Computed values

cubic aluminium (Fm3̄m, #225), coherent twin boundary with (111) as the twin plane / r²SCAN (remark: rough) / expansion normal to the fault plane: 0.02 angstrom
the Σ27 (115)[1-10] symmetric tilt grain boundary in CsCl-type RhAl / LAK + Landauer transport (remark: the same calculation in r2SCAN missed its lab check on pure metals' clean boundaries) / RA: 5.09 fΩ m² / R̄: 69.2 % / areal Landauer conductance: 0.1360 ×10¹⁵ S/m²
Si(100)-(2×1), with one OH and one H on each dimer, and every OH on the same side of the row, surface Si atom (bonded to O and 2 Si, and to F of the adsorbate; 1.5 Å below the adsorbate-free surface's top heavy atom) beside reacted F2 (split into 2 × F (on Si)), coverage 0.85 per nm² / HSE06 ΔSCF on r2SCAN+rVV10 geometries (remark: other products may be lower) / Si 2p3/2 XPS peak position on a binding-energy scale zeroed at the adsorbate-free surface's vacuum level and calibrated with one measured line: 105.63 eV / ΔE_B(Si 2p3/2) relative to the substrate line: 1.95 eV
adsorbed AlCl₃ on CH₃-terminated amorphous SiO₂, with 4.1 CH₃ per nm² bonded to surface Si, molecular adsorbate, areal density 0.69 nm⁻² / RPBE-D3//r2SCAN+rVV10 (remark: not checked against measurements; one small patch, and a learned potential made the glass) / adsorption energy referenced to half a gas-phase Al₂Cl₆ molecule: -0.57 eV